DFT results

When ScGa3Al3N7 (space group Cm) is calculated with r²SCAN+rVV10, the theoretical widest band gap in the vicinity of the Fermi level is 3.193 eV and the theoretical HOMO-LUMO gap is 3.193 eV. When Mg15CuPb8 (space group F-43m) is calculated with hybrid DFT (HSE06), the density of states N(E) averaged over approximately EF ± 0.4 eV is 0.125 states/eV per atom. When potassium bismuth sulfide(10-10) (space group P-3m1) (10.5 Å thick film) is calculated with DFT (r2SCAN), the ⟨dNN⟩ is 2.808 Å, the height difference between the highest and lowest nuclei in the film is 8.874 Å and the smallest interatomic separation is 2.612 Å. When Mg2NiO3(11-20) (space group P-3m1) (6.0 Å thick film) is calculated with HISS, the highest spin moment of any atom is 1.730 μB. When ordered Mg2IrGe0.5Si0.5 (space group P-6m2) is calculated with DFT-PBEsol, the bulk modulus B0 is 114 GPa. We ran GAM on Co substituting for Ca in cubic CaSiO3 perovskite (space group Pm-3m) (1 in 7) (remark: doubtful: it includes the strain energy of another functional's geometry) and found that its substitutional energy is 6.5 eV. When a neutral Ag vacancy in AgSb3 (space group R-3m) (52-atom cell, Sb-rich) is calculated with DFT-PBEsol, the defect formation enthalpy ΔHf is 0.8 eV. When Au2Sn3 (space group P6_3/mmc) is calculated with SG4, the V/N is 24 Å^3/atom. We ran optPBE-vdW on a neutral Co vacancy in MnCoZn2 (space group P4mm) (32-atom cell, from the pure elements) (remark: doubtful: it includes the strain energy of another functional's geometry) and found that its defect formation enthalpy ΔHf is 1.4 eV. We ran DFT-PBEsol on vanadium replacing Ca in K2NiF4-type dicalcium silicate (space group I4/mmm) (1 out of 10) and found that its net μ_spin per cell is 3 μB and its highest spin moment of any atom is 2.584 μB. We ran r²SCAN+SOC on Hf replacing Ca in CaScSe2 (space group P4/mmm) (1 out of 8) and found that its substitutional energy is 2.5 eV. When SrAuP(11-20) (space group P-6m2) (4.3 Å thick film) is calculated with DFT (LDA), the theoretical Eg^dir is 0.822 eV. When Au5Zn2Ga2 (space group C2/m) is calculated with DFT (r2SCAN), the density of states N(E) averaged over approximately EF ± 0.2 eV is 0.269 states/eV per atom. When Br substituting for Cl in a sheet of SbSeCl (1 in 12) is calculated with PET-MAD-S 1.6 (machine-learned potential), the substitutional energy is 0.2 eV. When the (11-20) surface of CaLaPt4In2 (space group P-6m2) (11.5 Å film) is calculated with PET-OMAD-S (machine-learned potential), the specific surface energy is 1.0 J m-2. We ran hybrid DFT (HSE06) on the (110) surface of half-Heusler TaCoSn (space group F-43m) (8.3 Å film) and found that its electron affinity (EA) is 4.2 eV. When a neutral Cd self-interstitial in CdPd3O4 (space group Pm-3n) (32-atom supercell, referenced to the pure elements) is calculated with DFT-PBEsol, the defect formation enthalpy ΔHf is 4.6 eV. We ran hybrid DFT (HSE06) on Ge replacing Sb in Nb2CSb (space group R-3m) (1 out of 13) and found that its density of states N(E) averaged over approximately EF ± 0.4 eV is 0.519 states/eV per atom. We ran DFT-PBEsol on Li2UN2(11-20) (space group P-3m1) (3.4 Å thick film) and found that its density of states N(E) averaged over approximately EF ± 0.2 eV is 0.952 states/eV per atom, its spin polarization near the Fermi level is 73.30 % and its highest spin moment of any atom is 1.004 μB. We ran rVV10 on a two-dimensional crystal of YInSe3 (space group R3m) (3-layer-thick film) (remark: doubtful) and found that its vacuum work function is 4.1 eV. We ran DFT-PBEsol on ZrCd3 (space group Pm-3m) and found that its density of states N(E) averaged over approximately EF ± 0.4 eV is 0.756 states/eV per atom. When La2Pd6B (space group R-3m) is calculated with DFT (r2SCAN), the density of states N(E) averaged over approximately EF ± 0.2 eV is 0.286 states/eV per atom. We ran DFT-PBEsol on a neutral interstitial H atom in TaNb7N5 (space group Amm2) (26-atom supercell) and found that its density of states N(E) averaged over approximately EF ± 0.4 eV is 0.527 states/eV per atom. When a neutral In-site vacancy in In2SnTe (space group I-42d) (32-atom supercell) is calculated with DFT (r2SCAN), the theoretical widest band gap in the vicinity of the Fermi level is 0.212 eV and the theoretical HOMO-LUMO gap is 0.000 eV.